{"compound": "hexagonal InKO₂", "space_group": "P6₃/mmc, No. 194", "system": "fixed KRhO₂ cell", "method": "DFT-HSE06", "computed minimum direct band gap [eV]": 4.701}
{"compound": "tetragonal MnSnSr", "space_group": "P4/nmm, No. 129", "method": "DFT (LDA)", "maximum site-projected spin moment [μB]": 3.990}
{"compound": "rhombohedral Cu₂InSn₄", "space_group": "R3̄m, No. 166", "system": "-2% biaxial strain parallel to (112̄0)", "method": "DFT-PBEsol", "min. optical phonon freq. at Γ (imag. as negative) [cm⁻¹]": 54.34}
{"compound": "rhombohedral C₂GeSi", "space_group": "R3m, No. 160", "system": "ε_[0001] = -0.5%, uniaxial", "method": "DFT-PBEsol", "V/N [Å³ per atom]": 11.5}
{"compound": "monoclinic Br₆PRb", "space_group": "C2/m, No. 12", "method": "DFT (LDA)", "V/N [Å³ per atom]": 30.2}
{"compound": "trigonal Hg₄STe₃", "space_group": "P3m1, No. 156", "method": "optB88-vdW", "enthalpy of formation [eV atom⁻¹]": -0.08}
{"compound": "MoAg", "space_group": "Amm2", "method": "LAK", "remark": "doubtful: it includes the strain energy of another functional's geometry", "enthalpy of formation [eV atom⁻¹]": 0.63}
{"compound": "tetragonal GeHg₂P₄Si", "space_group": "I4̄, No. 82", "method": "DFT-r2SCAN", "conduction-band effective mass [m0]": 0.09}